Calculated properties

Within r2SCAN+rVV10 with HSE06 band edges, Fe on Mg's site in AgMg2InSe4 in I-42m is found to have a unpaired electrons (charge +1) of 5 and a unpaired electrons (charge 0) of 4. Within r2SCAN+rVV10 with HSE06 band edges, the Al_B defect in boron thiophosphate in #23 (growth conditions giving the lowest defect formation energy) is found to have a formation energy with Fermi level in mid gap of 0.30 eV. Within hybrid DFT (HSE06), the Rb_i defect in rock-salt rubidium hydride is found to have a transition level above valence band (+1/0) of 3.77 eV and a transition level below conduction band (+1/0) of 0.13 eV. Within r2SCAN+rVV10, the (001) surface of BiAl2Sb in #122 (a half layer of Al termination above BiSb) is found to have an outer atoms move out from slab middle (Al) of -1.73 Å. A vacancy of Si next to interstitial O in beta-Si3N4 in P63/m was studied in hybrid DFT (HSE06) (remark: v_Si–O_i(-4) may not be converged; v_Si–O_i can rearrange into a lower defect), where its net spin moment (charge -4) equals 0 μB. Sc7Ge2Te2 in #44 was studied in DFT (r2SCAN), where its calculated band gap with spin-orbit coupling equals 0.00 eV. The (001) surface of Pd2Pt2SeS3 in P-4m2 (ending in Pd over S) was studied in DFT (r2SCAN), where its work function equals 3.87 eV. Sc vacancy in ScTaO4 in Pnc2 was studied in r2SCAN with HSE06 band edges (remark: further charges may be stable), where its transition level above valence band (+2/0) equals 1.11 eV, its transition level below conduction band (+2/0) equals 4.13 eV, its transition level above valence band (0/-3) equals 1.64 eV and its transition level below conduction band (0/-3) equals 3.60 eV. Within r2SCAN+U, the (110) surface of FeSr4SbO8 in #65 (a half layer of Fe termination above Sr, from the bulk band edges) is found to have an electron affinity of 1.25 eV. SnTiNiSe3 in #11 was studied in r2SCAN+rVV10, where its exfoliation energy equals 26.5 meV/Å², its exfoliation energy equals 82 meV/atom, its layer states at Fermi level equals 0.15 per eV per atom, its layer band overlap equals 0.08 eV and its layer work function equals 4.50 eV. A randomly substituted solid solution of CuAl0.375Ga0.625S2 in #122 was studied in DFT (r2SCAN), where its mean nearest neighbour distances (Al–S) equals 2.27 Å and its mean nearest neighbour distances (Ga–S) equals 2.29 Å. Within r2SCAN with HSE06 band edges, Y vacancy in pyrochlore Y2Ge2O7 in Fd-3m is found to have a zero phonon line (electron capture at charge -2) of 3.44 eV, a relaxation energy (electron capture at charge -2) of 1.29 eV, a mean phonon energy (electron capture at charge -2) of 57 meV, a lower bound on the Huang Rhys factor (electron capture at charge -2) of 22.5, a classical barrier to nonradiative capture (electron capture at charge -2) of 0.90 eV and an emission peak if radiative (electron capture at charge -2) of 2.16 eV.